compound, symmetry, system, method, remark, me* [m₀]
perovskite potassium magnesium fluoride, Pm-3m, under 6 GPa, PBEsol+D3(BJ), -, 0.51
B2NP, P-4m2, "-1.5% biaxial strain in the (001) plane, other dimensions held", r2SCAN, doubtful, 0.31